Compound  Symmetry  Case  Theory  Remark  Result
WMo<sub>2</sub>Te<sub>6</sub>  P3m1  hole carriers  HSE06+SOC  -  S at carrier concentration 1e+18 cm⁻³ and T = 900 K 329 μV K⁻¹; S at carrier concentration 1e+19 cm⁻³ and T = 900 K 314 μV K⁻¹; S at carrier concentration 1e+20 cm⁻³ and T = 900 K 148 μV K⁻¹; S at carrier concentration 1e+21 cm⁻³ and T = 900 K 109 μV K⁻¹
Zn2CsHP2O8  Cmce, No. 64  conduction electrons  HSE06+SOC  -  S at carrier concentration 1e+18 cm⁻³ and T = 900 K -549 μV K⁻¹; S at carrier concentration 1e+19 cm⁻³ and T = 900 K -352 μV K⁻¹; S at carrier concentration 1e+20 cm⁻³ and T = 900 K -167 μV K⁻¹
Y3InC  Pm-3m  electrons  HSE06+SOC  -  S at carrier concentration 1e+18 cm⁻³ and T = 900 K -21 μV K⁻¹; S at carrier concentration 1e+19 cm⁻³ and T = 900 K -23 μV K⁻¹; S at carrier concentration 1e+20 cm⁻³ and T = 900 K -44 μV K⁻¹; S at carrier concentration 1e+21 cm⁻³ and T = 900 K -78 μV K⁻¹
NdPt<sub>3</sub>B  P4mm  hole carriers  HSE06 hybrid DFT  -  S at carrier concentration 1e+18 cm⁻³ and T = 900 K 1 μV K⁻¹; S at carrier concentration 1e+19 cm⁻³ and T = 900 K 1 μV K⁻¹; S at carrier concentration 1e+20 cm⁻³ and T = 900 K 2 μV K⁻¹; S at carrier concentration 1e+21 cm⁻³ and T = 900 K 7 μV K⁻¹
ordered Hf<sub>0.875</sub>Zr<sub>0.125</sub>O<sub>2</sub>  P-1  electron carriers  r²SCAN+SOC  -  S at carrier concentration 1e+18 cm⁻³ and T = 900 K -717 μV K⁻¹; S at carrier concentration 1e+19 cm⁻³ and T = 900 K -519 μV K⁻¹; S at carrier concentration 1e+20 cm⁻³ and T = 900 K -321 μV K⁻¹; S at carrier concentration 1e+21 cm⁻³ and T = 900 K -130 μV K⁻¹
PdB<sub>2</sub>O<sub>4</sub>  I-42d  electron carriers  r²SCAN+SOC  The undoped crystal's own electrons and holes change the coefficient by 10 μV/K or more up to 10¹⁸ per cm³ at 900 K, and the second set's often at heavier doping and lower temperature too. Those values hang on the gap, and on giving electrons and holes the same relaxation time. r2SCAN usually makes a gap too narrow. HSE06 gives these bands a gap of 2.92 eV  S at carrier concentration 1e+18 cm⁻³ and T = 900 K -652 μV K⁻¹; S at carrier concentration 1e+19 cm⁻³ and T = 900 K -490 μV K⁻¹; S at carrier concentration 1e+20 cm⁻³ and T = 900 K -294 μV K⁻¹; S at carrier concentration 1e+21 cm⁻³ and T = 900 K -108 μV K⁻¹
C<sub>3</sub>H<sub>4</sub>LiN<sub>7</sub>O  P-1  electron carriers  HSE06+SOC  -  S at carrier concentration 1e+18 cm⁻³ and T = 900 K -690 μV K⁻¹; S at carrier concentration 1e+19 cm⁻³ and T = 900 K -491 μV K⁻¹; S at carrier concentration 1e+20 cm⁻³ and T = 900 K -294 μV K⁻¹; S at carrier concentration 1e+21 cm⁻³ and T = 900 K -105 μV K⁻¹
CrB-type strontium monogermanide  Cmcm  electron carriers  r²SCAN+SOC  The undoped crystal's own electrons and holes change the coefficient by 10 μV/K or more up to 10²¹ per cm³ at 300 K, up to 10²¹ at 600 K and up to 10²¹ at 900 K, and the second set's often at heavier doping and lower temperature too. Those values hang on the overlap, and on giving electrons and holes the same relaxation time. r2SCAN can close a real gap  S at carrier concentration 1e+18 cm⁻³ and T = 900 K -16 μV K⁻¹; S at carrier concentration 1e+19 cm⁻³ and T = 900 K -16 μV K⁻¹; S at carrier concentration 1e+20 cm⁻³ and T = 900 K -16 μV K⁻¹; S at carrier concentration 1e+21 cm⁻³ and T = 900 K -22 μV K⁻¹
AgInGeTe<sub>4</sub>  I-4  electron carriers  r²SCAN+SOC  The undoped crystal's own electrons and holes change the coefficient by 10 μV/K or more up to 10¹⁹ per cm³ at 900 K, and the second set's often at heavier doping and lower temperature too. Those values hang on the gap, and on giving electrons and holes the same relaxation time. r2SCAN usually makes a gap too narrow. HSE06 gives these bands a gap of 1.10 eV  S at carrier concentration 1e+18 cm⁻³ and T = 900 K -181 μV K⁻¹; S at carrier concentration 1e+19 cm⁻³ and T = 900 K -447 μV K⁻¹; S at carrier concentration 1e+20 cm⁻³ and T = 900 K -276 μV K⁻¹; S at carrier concentration 1e+21 cm⁻³ and T = 900 K -117 μV K⁻¹
Cs<sub>2</sub>TlBiF<sub>6</sub>  Fm-3m  hole carriers  r²SCAN+SOC  -  S at carrier concentration 1e+18 cm⁻³ and T = 900 K 521 μV K⁻¹; S at carrier concentration 1e+19 cm⁻³ and T = 900 K 325 μV K⁻¹; S at carrier concentration 1e+20 cm⁻³ and T = 900 K 149 μV K⁻¹
La<sub>3</sub>WN<sub>5</sub>  I4/mcm  electron carriers  r²SCAN+SOC  The undoped crystal's own electrons and holes change the coefficient by 10 μV/K or more up to 10¹⁹ per cm³ at 900 K, and the second set's often at heavier doping and lower temperature too. Those values hang on the gap, and on giving electrons and holes the same relaxation time. r2SCAN usually makes a gap too narrow. HSE06 gives these bands a gap of 1.57 eV  S at carrier concentration 1e+18 cm⁻³ and T = 900 K -180 μV K⁻¹; S at carrier concentration 1e+19 cm⁻³ and T = 900 K -547 μV K⁻¹; S at carrier concentration 1e+20 cm⁻³ and T = 900 K -368 μV K⁻¹; S at carrier concentration 1e+21 cm⁻³ and T = 900 K -169 μV K⁻¹
InSbSe  Pm  hole carriers  HSE06+SOC  -  S at carrier concentration 1e+18 cm⁻³ and T = 900 K 613 μV K⁻¹; S at carrier concentration 1e+19 cm⁻³ and T = 900 K 416 μV K⁻¹; S at carrier concentration 1e+20 cm⁻³ and T = 900 K 224 μV K⁻¹; S at carrier concentration 1e+21 cm⁻³ and T = 900 K 69 μV K⁻¹